r2SCAN+rVV10 run on α-As2Se3, Ni at the As position (Ni_As), on the 4e site with 3 Se neighbours at a mean 2.42 Å (remark: this charge state isn't settled) finished: nearest-neighbour distance dNN of Ni (neighbour: Se), charge +1 = 2.33 Å, displacement of Ni from the lattice site in charge state +1 = 0.49 Å
hybrid DFT (HSE06) run on magnesium zinc selenide (MgZn3Se4) in P-43m, interstitial Ni (Ni_i), an ordered alloy finished: nearest-neighbour distance dNN of Ni (neighbour: Se), charge +2 = 2.43 Å, nearest-neighbour distance dNN of Ni (neighbour: Se), charge +1 = 2.46 Å, nearest-neighbour distance dNN of Ni (neighbour: Se), charge 0 = 2.36 Å